First-principles data

- ZrTiPTe2, neutral Te vacancy (next to 3 Ti) in a sheet, supercell of 35 atoms: PBE DOS near EF (about ±0.4 eV) 0.477 states/eV per atom
- WTaSe4, two-dimensional (2D) nanosheet: PBEsol DOS near EF (about ±0.4 eV) 0.488 states/eV per atom
- IrCoW (Imma): PBEsol DOS near EF (about ±0.4 eV) 1.255 states/eV per atom, degree of spin polarisation around EF -24.15 %, largest atomic spin magnetic moment 0.829 μB
- palladium monoselenide (P42/m): PBEsol DOS near EF (about ±0.4 eV) 0.220 states/eV per atom
- FeCoP (P-62m): revPBE (remark: doubtful: the average over energy may be far from the value at the Fermi level itself, and can even change the other way) DOS near EF (about ±0.4 eV) 0.628 states/eV per atom, degree of spin polarisation around EF -52.25 %
- Pt4S2SbSe5 (P3m1), large pair separation: r2SCAN+SOC DOS near EF (about ±0.4 eV) 0.233 states/eV per atom
- TiZr2HfN4 (P2/m), +1.2% equibiaxial strain in (001) ∥ hexagonal {0001}: PBEsol DOS near EF (about ±0.4 eV) 0.370 states/eV per atom
- NiCuSi (F-43m): PBEsol DOS near EF (about ±0.4 eV) 0.473 states/eV per atom
- molybdenum: r2SCAN DOS near EF (about ±0.4 eV) 0.598 states/eV per atom
- NiPtGe2 (Pmn21), (100) surface, 7.2 Å slab: PBEsol DOS near EF (about ±0.4 eV) 0.504 states/eV per atom
- TiMo2PtS8 (P3m1): GFN1-xTB (tight binding) (remark: doubtful: it relaxed to a cell whose proportions differ from the given one's by over 8%) DOS near EF (about ±0.4 eV) 0.523 states/eV per atom
- Mg2Au3 (P-3m1), neutral Au-on-Mg antisite defect, supercell of 30 atoms: PBEsol DOS near EF (about ±0.4 eV) 0.314 states/eV per atom
- WNbTe4 (P-6m2), Bi replacing Te (next to 3 Nb), 1/16 substitution: PBE DOS near EF (about ±0.4 eV) 0.460 states/eV per atom
- pyrite iridium disulphide: optB88-vdW DOS near EF (about ±0.4 eV) 0.712 states/eV per atom
- WGeSi (I4mm), Al replacing Ge, 1/9 substitution: optB88-vdW DOS near EF (about ±0.4 eV) 0.219 states/eV per atom
- VTiSiGe (Cm): TPSS DOS near EF (about ±0.4 eV) 0.655 states/eV per atom
- yttrium hexaboride (Pm-3m), Hf replacing Y, 1/8 substitution: PBEsol DOS near EF (about ±0.4 eV) 0.123 states/eV per atom
- Sn2Ge3Si7 (P3m1), neutral Ge-on-Si antisite (site 7 of 7), 36-atom cell: r2SCAN DOS near EF (about ±0.4 eV) 0.088 states/eV per atom
- TaSi3C4 (P3m1), N substituting for C (site 2 of 8), 12.5% N: rSCAN DOS near EF (about ±0.4 eV) 0.192 states/eV per atom
- Si4CGe3 (R3m): PBEsol DOS near EF (about ±0.4 eV) 0.085 states/eV per atom
- HfZrN2 (P4/nmm): PBE+SOC DOS near EF (about ±0.4 eV) 0.306 states/eV per atom
- Al9AuPd5 (P31m), large pair separation: r2SCAN DOS near EF (about ±0.4 eV) 0.205 states/eV per atom, binding energy Eb of the defect pair (negative for attraction) 0.059 eV
- W2MoC3 (R32): r2SCAN DOS near EF (about ±0.4 eV) 0.161 states/eV per atom
- BiGaFe6 (P-6m2), Cu replacing Fe (site 1 of 2), 1/18 substitution: PBE DOS near EF (about ±0.4 eV) 0.784 states/eV per atom, degree of spin polarisation around EF -19.95 %, M_tot per cell 37.71 μB, largest atomic spin magnetic moment 2.228 μB